First-principles data

CaFeGe₂Pd [#119] / DFT-r2SCAN (remark: not the ground state) / C13 71.98 GPa / C33 151.5 GPa / C44 43.10 GPa / maximum site-projected spin moment 2.952 Bohr magnetons / ν_VRH 0.306 / polycrystalline P-wave velocity 4.792 km/s
Ag₃CrTe₄ [#44] / DFT-r2SCAN / average volume per atom 29.5 A^3/atom
Y7Ir2Te2 [Imm2] / DFT-r2SCAN / density of states within about 0.4 eV of the Fermi energy 0.741 states/eV per atom
CaPdMn [Imma] / DFT-PBEsol (remark: not the ground state) / formation energy per atom -0.18 eV/atom
Ba₃FeO₉Ta₂ [#164] / DFT-r2SCAN / formation energy per atom -3.06 eV/atom
Pb₂FeTaO₆ (lead ferrotantalate) [#123], ε_biax = -3.6% in the (110) plane, all other strains zero / SevenNet-0 (machine-learned potential) (remark: not the ground state) / strain energy per atom 38.45 meV atom⁻¹ / average in-plane normal stress (+ tensile, − compressive) -14.60 GPa
In3GaSe3S [R3m] / SevenNet-l3i5+D3(BJ) (machine-learned potential) / Hill shear modulus 12.45 GPa / Young's modulus E in the Hill approximation 32.95 GPa / C11 66.88 GPa / C12 33.84 GPa / C13 12.92 GPa / C33 42.03 GPa
HfNi₃PdSb₄Zr₂ [#6], +0.8% biaxial strain parallel to (001) / PET-OMat-S (machine-learned potential) / average volume per atom 19.7 A^3/atom